Ca1 Mo1 O5 Si1 (space group C2/c, No. 15); r²SCAN+U; Mo 4d orbital occupancy per atom: 3.7; occupied Mo 4d band centre relative to the VBM: -4.14 eV; Si 3p orbital occupancy per atom: 0.9; occupied Si 3p band centre relative to the VBM: -5.90 eV; O 2p orbital occupancy per atom: 5.1; occupied O 2p band centre relative to the VBM: -4.34 eV